{"formula": "Ag₃PSe₄ (010) (Pmn2₁) on Ag₂BaSnS₄ (010) (I222)", "xc": "r2SCAN+rVV10", "work of separation [J/m2]": 0.381, "minimum interfacial distance [angstrom]": 2.61, "interfacial dipole shift [eV]": -0.0757}
{"formula": "I41/amd YSi2(103) on P4/nmm LaCuOSe(101), fit 2", "xc": "r2SCAN+rVV10", "remark": "this method failed a lab check: work of separation", "work of separation [J/m2]": 1.24}